Computed values

[RPBE on rescaled r2SCAN geometries] cubic Cu [Fm-3m], C_i-N_i defect pair, pair at 2.81 Å in a cell of 108 lattice sites, bridged by 2 host atoms, 6 Cu in the first shell of C, 6 in that of N (remark: not checked against measurements): binding energy (positive for attraction) = -0.307 eV